DFT results

[rVV10] C10H8N2O2Te (P-1) (remark: doubtful): hole eff. mass (directional harmonic avg.) = 1.899 m0
[SCAN] CaB2O4 (Cccm) (remark: doubtful): hole eff. mass (directional harmonic avg.) = 1.369 m0
[PBEsol+D3] monoclinic C5H8NO3PS (#14) (remark: doubtful): hole eff. mass (directional harmonic avg.) = 5.451 m0
[r²SCAN+D3(BJ)-ATM] triclinic C7H3ClN2O2 (#2) (remark: doubtful): hole eff. mass (directional harmonic avg.) = 3.464 m0
[GGA-PBEsol] tetragonal Ba2Ca2Sb2Se (#139): hole eff. mass (directional harmonic avg.) = 0.387 m0
[rVV10] C8H26Al2N4 (P-1), at 6 GPa: hole eff. mass (directional harmonic avg.) = 2.905 m0
[WC] monoclinic Si (silicon) (#12), biaxial ε∥ = +3.6%, (010) plane: hole eff. mass (directional harmonic avg.) = 0.264 m0; vs experiment: unstrained Si (phase not stated): hole mass = 0.16 m_e (lowest hole mass)
[r2SCAN meta-GGA] rhombohedral Cl6CsI (#148), -4.5% equibiaxial strain in (0001), other strain components zero: hole eff. mass (directional harmonic avg.) = 3.026 m0, median photon energy of the optical transitions = 4.935 eV, elastic strain energy = 14.77 meV per atom, mean biaxial stress (tension positive) = -1.783 GPa
[LMBJ] NaBaHgBi (F-43m), +1.5% biaxial strain in the (111) plane: hole eff. mass (directional harmonic avg.) = 0.599 m0
[r2SCAN meta-GGA] rhombohedral scandium indium gallium nitride Sc3In2Ga2N7 (#160): hole eff. mass (directional harmonic avg.) = 0.567 m0
[DFT-LDA] tetragonal Br2Cl2MgNa2 (#139): hole eff. mass (directional harmonic avg.) = 1.253 m0
[SG4] monoclinic ordered Ta0.5Nb0.5I3Br (#5), +0.75% [010] uniaxial strain (remark: doubtful): hole eff. mass (directional harmonic avg.) = 0.809 m0
[GGA-PBEsol] cubic double perovskite strontium aluminum tantalate, +1.5% equibiaxial strain in (110), other strain components zero (remark: doubtful): hole eff. mass (directional harmonic avg.) = 1.135 m0
[TASK] rhombohedral Al3BGaN5 (#160): hole eff. mass (directional harmonic avg.) = 0.678 m0
[HSE06+D3] monoclinic C2H6Hg (#14), sheared by +3.38% between the [001] and [010] axes (remark: doubtful): hole eff. mass (directional harmonic avg.) = 1.946 m0
[WC] monoclinic calcium potassium iodide CaK2I4 (#12): hole eff. mass (directional harmonic avg.) = 0.915 m0
[DFT-LDA] orthorhombic ordered In0.75Ga0.25P (#38): hole eff. mass (directional harmonic avg.) = 0.108 m0
[HSE06+D3] monoclinic H6Si2Zn (#14) (remark: doubtful): hole eff. mass (directional harmonic avg.) = 1.497 m0
[r2SCAN meta-GGA] trigonal AgLi2AcBi2 intermetallic (#164): hole eff. mass (directional harmonic avg.) = 0.241 m0
[r²SCAN+D3(BJ)] monoclinic C16H6S6 (#15), at 1 GPa: hole eff. mass (directional harmonic avg.) = 1.117 m0
[GGA-PBEsol] monoclinic As2BaO6 (#15), +1.5% [001] uniaxial strain (remark: doubtful): hole eff. mass (directional harmonic avg.) = 1.751 m0
[r²SCAN+D3(BJ)] monoclinic C10H4N4S4 (#14) (remark: doubtful): hole eff. mass (directional harmonic avg.) = 1.140 m0
[WC] tetragonal AgGeInS4 (#82) (remark: doubtful): hole eff. mass (directional harmonic avg.) = 0.453 m0
[GGA-PBEsol] triclinic barium strontium magnesium telluride BaSr2MgTe4 (#2): hole eff. mass (directional harmonic avg.) = 0.311 m0, relative energy vs. the P2/m ordering with 46% heteroatomic pairs = -19.59 meV per atom
[mBEEF] cubic C4H12Br4FeAs (#216), at 1 GPa: hole eff. mass (directional harmonic avg.) = 1.145 m0, maximum local spin moment = 3.853 Bohr magnetons
[r2SCAN meta-GGA] tetragonal scandium silver selenide Sc5AgSe8 (#82): hole eff. mass (directional harmonic avg.) = 0.776 m0
[r2SCAN meta-GGA] cubic Sr3WO6 (tristrontium tungstate) (#225), at 3 GPa (remark: doubtful): hole eff. mass (directional harmonic avg.) = 1.733 m0
[r²SCAN+D3(BJ)] C7H7ClO4 (P-1) (remark: doubtful): hole eff. mass (directional harmonic avg.) = 5.104 m0
[GGA-PBEsol] tetragonal AlAu2BSe4 (#82), in the unit cell of Ag2AlBSe4 (remark: doubtful: the gap is so narrow that the bands may be inverted): hole eff. mass (directional harmonic avg.) = 0.617 m0
[GGA-PBEsol] rhombohedral zinc scandium tin oxide ZnSc2SnO6 (#146), in the unit cell of ZnIn2SnO6: hole eff. mass (directional harmonic avg.) = 1.840 m0, median photon energy of the optical transitions = 7.279 eV
[DFT-LDA] C22H24S2 (P-1) (remark: doubtful: the result may owe much to the strain of another method's geometry): hole eff. mass (directional harmonic avg.) = 4.226 m0
[DFT-LDA] CdB2O3F2 (P31m): hole eff. mass (directional harmonic avg.) = 1.874 m0